L10 NiPt (space group P4/mmm) was studied in r2SCAN+rVV10, where its mean atomic volume equals 13 Å³ per atom.
Ge₂SeS (space group Pmc2₁) was studied in r2SCAN+rVV10, where its lattice contribution to the thermal conductivity at 300 K, maximized over direction (Boltzmann equation, r2SCAN functional) equals 9.52 W/m·K.
Within r2SCAN+rVV10, CdZn₄Se₄S(100) (space group Imm2) is found to have a specific surface energy of 0.6 J m⁻².
Within DFT-r2SCAN, the (201) surface of Ba5Te3I3 (space group C2/m) is found to have an electron work function of 2.0 eV.
Within DFT-r2SCAN, PrCoGe₃ (space group I4mm) (remark: 4f levels left out) is found to have a calculated energy gap of 0.0 eV.
Mg₃₀ZnSnO₃₂ (space group P4/mmm) was studied in r2SCAN+U, where its bulk modulus equals 163 GPa.
Nb₂AuAl₃ (space group P6₃/mmc) was studied in rev-vdW-DF2, where its magnetic moment per atom equals 0.0 Bohr magnetons per atom.
K₂Ti₄O₉ (space group C2/m) was studied in DFT-r2SCAN, where its bulk modulus equals 78 GPa.